Simulation summary

We ran r2SCAN+rVV10 on La6P2NSe3 (No. 12) and found that its La 5d projected DOS at the Fermi level (states/eV per La atom) is 0.62, its La 4f projected DOS at the Fermi level (states/eV per La atom) is 0.093, its P 3p projected DOS at the Fermi level (states/eV per P atom) is 0.067, its N 2p projected DOS at the Fermi level (states/eV per N atom) is 0.047 and its Se 4p projected DOS at the Fermi level (states/eV per Se atom) is 0.067.